Calculated properties

unsupported (011) nanosheet comprising 4 cationic layers of orthorhombic Pca21-ZrO₂, polar axis [001], (1×2) surface cell of 76 Å², 1 O²⁻ per cell transferred from the P− to the P+ surface, signs refer to the as-cut polarization; HSE06 on r²SCAN+rVV10 geometries (remark: not checked against measurements; the film left that phase as it relaxed, and what it became depends on the search; rough, as the bare film leaves this phase); total-energy difference from the pristine slab per charge pair introduced at the surfaces (negative = stabilizing) 2.205 eV
a free-standing (001) film of 2 cation layers cut from polar orthorhombic (Pca21) HfO2, polar axis c, with 2 × (O replaced by 2 F) on each face per 26 Å² cell, faces named by its polarization as cut; LDA on r²SCAN+rVV10 geometries (remark: not checked against measurements; the film left that phase as it relaxed, and what it became depends on the search; rough, as the bare film leaves this phase); ΔE per O → 2 F exchange vs. the bare slab (HF in, H₂O out, negative if favorable) -2.593 eV
unsupported (011) nanosheet comprising 8 cationic layers of orthorhombic Pca21-Hf₀.₅Zr₀.₅O₂, polar c axis, alternating Hf and Zr planes, 1×2 supercell, 3 OH⁻ adsorbed on the positive surface and 3 H⁺ on the negative surface per 75 Å² cell; r²SCAN+rVV10 (remark: not checked against measurements; includes the effect of the field from its faces' net charge; it may have no barrier to the lower form; rough, as the bare film leaves this phase; only metastable); reaction energy relative to the bare film per pair of charges added to the surfaces, with uptake of H₂O (negative if favorable) -1.424 eV